When platinum germanide (Pt$_{3}$Ge$_{2}$) [Cmcm, no. 63] is calculated with r²SCAN + SOC (remark: not checked against measurements; the lattice has imaginary phonons at 295 K in one or more functionals), the ballistic conductance per area (across the (111) plane) is 0.639 ×10¹⁵ S/m² and the ballistic conductance per area (mean over all planes) is 0.541 ×10¹⁵ S/m². When intermetallic TaIr [Pmma, no. 51] is calculated with LAK (remark: not checked against measurements; the lattice has imaginary phonons at 295 K in one or more functionals), the ballistic conductance per area (across the (001) plane) is 0.700 ×10¹⁵ S/m², the ballistic conductance per area (across the (100) plane) is 0.642 ×10¹⁵ S/m², the ballistic conductance per area (across the (010) plane) is 0.974 ×10¹⁵ S/m², the ballistic conductance per area (across the (110) plane) is 0.972 ×10¹⁵ S/m², the ballistic conductance per area (across the (101) plane) is 0.704 ×10¹⁵ S/m² and the ballistic conductance per area (across the (011) plane) is 0.967 ×10¹⁵ S/m². When intermetallic Ni$_{2}$AuSn$_{4}$ [R-3m, no. 166] is calculated with r²SCAN + SOC (remark: not checked against measurements), the ballistic conductance per area (across the (0001) plane) is 0.413 ×10¹⁵ S/m², the ballistic conductance per area (across the (10-10) plane) is 0.661 ×10¹⁵ S/m², the ballistic conductance per area (across the (11-20) plane) is 0.640 ×10¹⁵ S/m², the ballistic conductance per area (across the (10-11) plane) is 0.659 ×10¹⁵ S/m² and the ballistic conductance per area (mean over all planes) is 0.568 ×10¹⁵ S/m². We ran DFT (PBEsol) on monoclinic CoGe (remark: not checked against measurements) and found that its ballistic conductance per area (across the (111) plane) is 0.810 ×10¹⁵ S/m² and its ballistic conductance per area (mean over all planes) is 0.642 ×10¹⁵ S/m². We ran TASK on rhenium cobalt boride (ReCoB) [Pnma, no. 62] (remark: not checked against measurements; the lattice has imaginary phonons at 295 K in one or more functionals) and found that its ballistic conductance per area (across the (001) plane) is 0.499 ×10¹⁵ S/m², its ballistic conductance per area (across the (100) plane) is 0.399 ×10¹⁵ S/m², its ballistic conductance per area (across the (010) plane) is 0.759 ×10¹⁵ S/m², its ballistic conductance per area (across the (110) plane) is 0.687 ×10¹⁵ S/m², its ballistic conductance per area (across the (101) plane) is 0.446 ×10¹⁵ S/m² and its ballistic conductance per area (across the (011) plane) is 0.709 ×10¹⁵ S/m². When D1a WNi$_{4}$ is calculated with r2SCAN meta-GGA (remark: not checked against measurements), the ballistic conductance per area (across the (001) plane) is 0.754 ×10¹⁵ S/m², the ballistic conductance per area (across the (100) plane) is 0.543 ×10¹⁵ S/m², the ballistic conductance per area (across the (110) plane) is 0.545 ×10¹⁵ S/m², the ballistic conductance per area (across the (101) plane) is 0.700 ×10¹⁵ S/m², the ballistic conductance per area (across the (111) plane) is 0.675 ×10¹⁵ S/m² and the ballistic conductance per area (mean over all planes) is 0.618 ×10¹⁵ S/m². We ran DFT (PBEsol) on intermetallic Lu$_{2}$Ni$_{2}$In [Cmmm, no. 65] (with b the longer of the a and b axes) (remark: not checked against measurements) and found that its ballistic conductance per area (across the (111) plane) is 0.680 ×10¹⁵ S/m² and its ballistic conductance per area (mean over all planes) is 0.573 ×10¹⁵ S/m². When Nb$_{7}$B$_{4}$C$_{4}$ [Immm, no. 71] (r2SCAN-optimized geometry with lattice parameters a < b < c) is calculated with LAK, the ballistic conductance per area (across the (111) plane) is 0.430 ×10¹⁵ S/m². When Pd2In [Pnma] is calculated with RPBE (remark: not checked against measurements), the ballistic conductance per area (across the (111) plane) is 0.559 ×10¹⁵ S/m² and the ballistic conductance per area (mean over all planes) is 0.549 ×10¹⁵ S/m². When yttrium platinum germanide (YPtGe$_{2}$) [Immm, no. 71] (r2SCAN-optimized geometry with lattice parameters a < b < c) is calculated with r²SCAN + SOC, the ballistic conductance per area (across the (001) plane) is 0.248 ×10¹⁵ S/m², the ballistic conductance per area (across the (100) plane) is 0.328 ×10¹⁵ S/m², the ballistic conductance per area (across the (010) plane) is 0.176 ×10¹⁵ S/m², the ballistic conductance per area (across the (110) plane) is 0.307 ×10¹⁵ S/m², the ballistic conductance per area (across the (101) plane) is 0.328 ×10¹⁵ S/m² and the ballistic conductance per area (across the (011) plane) is 0.210 ×10¹⁵ S/m². We ran LAK on intermetallic LuCu$_{2}$ [Imma, no. 74] (remark: not checked against measurements) and found that its ballistic conductance per area (across the (111) plane) is 0.739 ×10¹⁵ S/m² and its ballistic conductance per area (mean over all planes) is 0.665 ×10¹⁵ S/m².